Computed values

Task: estimate the ωB97M-V/SMD//B3LYP-D4 result for the third saddle point on the path for oxidation of the Ga-P bond of the GaCl2(H2O)-PH2 cluster (GaP model) by H2O2 in water (3 further explicit waters, etchant at 1 mol/L, multistep oxidation; at this point: P-O forms, Ga-P breaks, O-O breaks and H transfer) (remark: probably too high, as this functional overestimates saddles with a long O-O bond).
Answer: WBI of the Ga–P bond to the leaving group 0.21, IAO charge on the central Ga atom 0.98 e and leaving-phosphorus IAO charge 0.38 e